DFT results

rutile TiO2 (P42/mnm), +1% [001] uniaxial strain
functional: GGA-PBEsol
E_strained − E_unstrained: 1.263 meV/atom
uniaxial tensile stress (negative in compression): 3.798 GPa

Ge2 N2 O1 (Cmc21), +1.6% (001) biaxial strain, out-of-plane dimension fixed
functional: GGA-PBEsol
E_strained − E_unstrained: 4.114 meV/atom
average in-plane stress (tensile positive): 3.303 GPa

willemite-II Si3N4, [001], [110] shear strain component = +2.25%
functional: GGA-PBE
E_strained − E_unstrained: 3.247 meV/atom
shear stress component: 4.723 GPa

ordered In0.5Ga0.5P (P3m1), +2.4% (0001) biaxial strain, out-of-plane dimension fixed
functional: r²SCAN
E_strained − E_unstrained: 14.03 meV/atom
average in-plane stress (tensile positive): 3.938 GPa

orthorhombic ZnGeN2, +1% equibiaxial strain in (001)
functional: PET-MAD-S 1.6 (machine-learned potential)
E_strained − E_unstrained: 2.798 meV/atom
average in-plane stress (tensile positive): 3.879 GPa

S4 Sn1 Zr1 (P2/m), -2% [001] uniaxial strain
functional: LDA
E_strained − E_unstrained: 2.841 meV/atom
uniaxial tensile stress (negative in compression): -1.974 GPa

Cu2 S4 Sn1 Zn1 (I-4), [100], [001] shear strain component = +3.38%
functional: LDA
E_strained − E_unstrained: 3.280 meV/atom
shear stress component: 1.651 GPa

Al3 Cu1 (R-3m), +1.5% (11-20) biaxial strain, out-of-plane dimension fixed
functional: EAM (force field)
E_strained − E_unstrained: 5.711 meV/atom
average in-plane stress (tensile positive): 4.158 GPa

Ga1 N6 Sc5 (P-6m2), -1.5% [0001] uniaxial strain
functional: PET-OMat-S (machine-learned potential)
E_strained − E_unstrained: 2.433 meV/atom
uniaxial tensile stress (negative in compression): -3.987 GPa

Bi1 Fe2 O6 Sc1 (R3), +1.5% equibiaxial strain in (0001)
functional: PET-OMat-S (machine-learned potential)
E_strained − E_unstrained: 5.482 meV/atom
average in-plane stress (tensile positive): 4.657 GPa

Ba4 K1 O1 Sb3 (I4/mcm), -2.25% equibiaxial strain in (010)
functional: GGA-PBE
E_strained − E_unstrained: 6.215 meV/atom
average in-plane stress (tensile positive): -1.230 GPa

Ge4 Ni2 Pd1 Ru1 (Pm), +0.75% equibiaxial strain in (100)
functional: MACE-MPA-0 (machine-learned potential)
E_strained − E_unstrained: 0.799 meV/atom
average in-plane stress (tensile positive): 1.138 GPa